formula	case	theory	remark	initial-state In 1s binding-energy shift (relative to its element's mean in the defect-free film) [eV]	initial-state In 1s binding-energy shift (relative to the same atom without the defect) [eV]
amorphous InGaZnO4 of low density (5.24 g/cm³)	In atom (bonded to 5 O; 3.44 Å from the defect) at interstitial H (charge -1; as H on metal; nearest metals Ga at 1.6 Å, Zn at 1.7 Å, In at 3.3 Å, Ga at 3.4 Å and In at 3.4 Å)	DFT (r2SCAN)	not checked against measurements; a learned potential made the glass; usually not the lowest form at this charge; without the cell's charged background, about 0.2 eV higher per unit of positive charge; with the core hole its sign may differ	0.54	0.04
non-crystalline In2O3	In atom (bonded to 6 O; 3.35 Å from the defect) at an O vacancy holding one H (charge +1; as H on metal; the missing O was bonded to 3 In; nearest metals In at 1.6 Å, In at 2.2 Å, In at 2.4 Å, In at 3.1 Å and In at 3.8 Å)	DFT (r2SCAN)	not checked against measurements; a learned potential made the glass; includes a lasting rearrangement of the glass; without the cell's charged background, about 0.2 eV higher per unit of positive charge; with the core hole its sign may differ	-0.39	-0.25
amorphous In-Ga-Zn oxide (In:Ga:Zn = 2:1:1)	In atom (with a share of the trapped electrons; neighbours O at 2.03, 2.10 and 2.16 Å; nearest metal Zn at 2.67 Å; 1.83 Å from the defect) at an O vacancy (charge 0; the missing O was bonded to 3 In and 1 Zn; nearest metals Zn at 1.7 Å, In at 1.8 Å, In at 2.2 Å, In at 2.6 Å and Zn at 3.5 Å)	DFT (r2SCAN)	not checked against measurements; a learned potential made the glass; with the core hole its sign may differ	0.17	0.20
amorphous indium gallium zinc oxide with an atomic ratio of In:Ga:Zn = 4:2:3	In atom (with a share of the trapped electrons; neighbours O at 2.12, 2.20, 2.21, 2.23 and 2.29 Å; nearest metal In at 2.81 Å; 2.09 Å from the defect) at an O vacancy (charge 0; the missing O was bonded to 3 In; nearest metals In at 1.5 Å, In at 2.1 Å, In at 2.5 Å, Zn at 2.8 Å and Zn at 3.3 Å)	DFT (r2SCAN)	not checked against measurements; a learned potential made the glass; with the core hole its sign may differ	0.01	0.44
amorphous indium gallium zinc oxide with an atomic ratio of In:Ga:Zn = 3:1:1	In atom (bonded to 5 O; 3.60 Å from the defect) at interstitial H (charge -1; as H on metal; nearest metals Zn at 1.6 Å, Zn at 1.7 Å, In at 2.6 Å, In at 2.7 Å and In at 3.5 Å)	DFT (r2SCAN)	not checked against measurements; a learned potential made the glass; usually not the lowest form at this charge; includes a lasting rearrangement of the glass; without the cell's charged background, about 0.2 eV higher per unit of positive charge; with the core hole its sign may differ	0.32	-0.04
amorphous indium gallium zinc oxide with an atomic ratio of In:Ga:Zn = 1:3:2	In atom (neighbours O at 2.05, 2.06 and 2.21 Å; H at 1.73 Å; nearest metal Ga at 3.05 Å; 1.73 Å from the defect) at interstitial H (charge -1; as H on metal; nearest metals In at 1.7 Å, Zn at 1.9 Å, Ga at 2.3 Å, Ga at 2.9 Å and In at 3.3 Å)	DFT (r2SCAN)	not checked against measurements; a learned potential made the glass; usually not the lowest form at this charge; without the cell's charged background, about 0.2 eV higher per unit of positive charge; with the core hole its sign may differ	0.47	0.15
amorphous In-Ga oxide (In:Ga = 1:5)	In atom (bonded to 5 O; 3.45 Å from the defect) at an O vacancy holding two H (charge 0; as two H on metals; the missing O was bonded to 1 In and 3 Ga; nearest metals Ga at 2.1 Å, Ga at 2.1 Å, In at 2.3 Å, Ga at 2.8 Å and In at 3.5 Å)	DFT (r2SCAN)	not checked against measurements; a learned potential made the glass; with the core hole its sign may differ	-0.32	-0.05
amorphous indium gallium zinc oxide with an atomic ratio of In:Ga:Zn = 4:1:1	In atom (bonded to 5 O and 1 H; to 5 O without the defect; 1.95 Å from the defect) at an O vacancy holding one H (charge -1; as H on metal; the missing O was bonded to 3 In and 1 Zn; nearest metals Ga at 1.7 Å, In at 1.7 Å, In at 2.5 Å, In at 2.9 Å and Zn at 3.2 Å)	DFT (r2SCAN)	not checked against measurements; a learned potential made the glass; metals trap two of the electrons, and in HSE06 such forms are almost never as stable as charge +1; without the cell's charged background, about 0.2 eV higher per unit of positive charge; with the core hole its sign may differ	0.14	0.22